DFT results

Ta [Im3̄m, No. 229], Cl on an interstitial site at the 1/2⟨111⟩ dislocation of screw character, 1/2⟨111⟩ dislocation, line along ⟨111⟩, one defect every 8.5 Å along the dislocation by GGA-PBEsol (remark: the same calculation in r2SCAN missed its lab check) -> binding energy to the dislocation (positive if they attract) 0.66 eV
amorphous indium-gallium oxide (1:5 In:Ga), O atom (neighbours Ga at 1.88 Å (which has 4 O), Ga at 1.88 Å (4 O), Ga at 1.94 Å (4 O); 2.22 Å from the defect) at an O vacancy (charge +2; the missing O was bonded to 2 In and 2 Ga; nearest metals Ga at 1.7 Å, Ga at 2.2 Å, In at 2.5 Å, In at 2.9 Å and Ga at 3.1 Å) by HSE06 on r2SCAN geometries (remark: such values missed their lab check; a learned potential made the glass; includes a lasting rearrangement of the glass) -> quadrupole coupling C_Q of ¹⁷O 5.80 MHz, field-gradient asymmetry η 0.50